formula; symmetry; system; theory; result
Ca2MoO5; C2; -1.5% biaxial strain in the (001) plane; HSE06; "computed lowest direct bandgap 4.607 eV; strain energy E_s 2.979 meV per atom; mean biaxial stress (tension positive) -1.870 GPa"
BaSr3S4; P4/mmm; -; SevenNet-l3i5 (machine-learned potential); "elastic stiffness constant C44 18.68 GPa; ν (Hill average) 0.275; polycrystalline longitudinal sound velocity 4.559 km s⁻¹; isotropic aggregate V_S 2.538 km s⁻¹; elastic-constant Debye temperature T_D 272.5 K"
Co3Ni4; R3; +3% shear strain between [1-100] and [0001]; PBEsol; magnetic moment per atom 1.0 μB/atom
HfRe2S3Se2Te; Cm; -2.4% biaxial strain parallel to (001), zero out-of-plane strain; rev-vdW-DF2; mean biaxial stress (tension positive) -5.373 GPa